First-principles data

rev-vdW-DF2 gives the band of the antisymmetric Si-C stretch of CH3 bonded to Si (mixed with the rock of CH3 bonded to Si; 2 modes per cell) at the reacting site before the step O-SiMe3* + AlCl3 → O-AlCl2* + SiMe3Cl (earlier: SiMe3(NMe2) binds at O-H and loses NMe2 as HNMe2) on hydroxylated α-cristobalite SiO2(101) (single silanols, 4.9 OH/nm²) (1.6 nm² supercell) an avg. bond length (stretching bonds) of 1.871 Å. r²SCAN+rVV10 gives the band of the antisymmetric Rh-O stretch of O bonded to C and three Rh (mixed with the skeletal bend at Rh bonded to O and 9 Rh; the lower in wavenumber of 2 such; one mode per cell) at the reacting site before the step OMe* + H* → MeOH (earlier: MeOH dissociates at a bond to H) on bare Rh(111) (1.0 nm² cell) an avg. bond length (stretching bonds) of 2.134 Å, an axial component of the bond's Cartesian interatomic force constant of 4.3 eV/Å² and a fraction of the band's vibrational character from the assigned motion of 62 %. rev-vdW-DF2 predicts that the band of the C-H stretch of CH bonded to two C and Mo (the lower in wavenumber of 2 such; one mode per cell) at the reacting site after the step aniline → NHPh* + H* (aniline dissociates at a bond to H) on bare Mo(110) (1.1 nm² cell) (remark: the product may have lower forms) has an avg. bond length (stretching bonds) of 1.104 Å. r²SCAN+rVV10 gives the band of the Si-H stretch of SiH bonded to Ge and two Si (one mode per cell) at the reacting site after the step AsH3(g) → AsH2* + H* (at two bonded surface atoms (bare Ge and bare Ge)) on Si(110) covered with hydrogen except at the reacting site (1.3 nm² supercell) (remark: the product may have lower forms) an avg. bond length (stretching bonds) of 1.494 Å and an axial component of the bond's Cartesian interatomic force constant of 15.9 eV/Å². r²SCAN+rVV10 gives the band of the antisymmetric N-H stretch of NH2 bonded to two Hf (3 modes per cell) at the reacting site before the step N-H* + HfCl4 → N-HfCl3* + HCl on aminated monoclinic HfO2(001) with 3.8 bridging NH2 and 3.8 bridging OH per nm² (1.1 nm² supercell) an avg. bond length (stretching bonds) of 1.014 Å and an axial component of the bond's Cartesian interatomic force constant of 40.9 eV/Å². rev-vdW-DF2 gives the band of the symmetric Hf-N stretch of N bonded to two C and Hf (mixed with the rock of CH3 bonded to N; symmetric N-C stretch of CH3 bonded to N; one mode per cell) at the reacting site after the step O-H* + Hf(NMe2)4 → O-Hf(NMe2)3* + HNMe2 on β-Si3N4(0001) with 6.0 OH and 6.0 NH per nm² (1.5 nm² cell) (remark: the product may have lower forms) an avg. bond length (stretching bonds) of 2.022 Å. PBEsol predicts that the band of the C-H stretch of CH3 bonded to N (the 2nd highest in wavenumber of 3 such; one mode per cell) at the reacting site after the step SiMe3(NMe2) → SiMe3* + NMe2* on bare h-La2O3(0001) (1.2 nm² supercell) (remark: the product may have lower forms) has an avg. bond length (stretching bonds) of 1.117 Å. PBEsol gives the band of the C-H stretch of CH3 bonded to N (the lower in wavenumber of 2 such; 2 modes per cell) at the reacting site before the step NMe2* → MeN=CH2* + H* (earlier: NMe2 is adsorbed alone) on pristine Ru(0001) slab (1.0 nm² supercell) an avg. bond length (stretching bonds) of 1.130 Å.